Calculated properties

## monoclinic LiFeS2O8 (C2/m), biaxially strained by -0.75% in the (100) plane
GGA-PBEsol results
lattice constant a: 7.952 Å
lattice constant b: 5.167 Å
lattice constant c: 6.647 Å
density: 3.104 g/cm³
mean distance to the nearest neighbour: 1.559 Å
shortest distance from S to its first shell of neighbours: 1.445 Å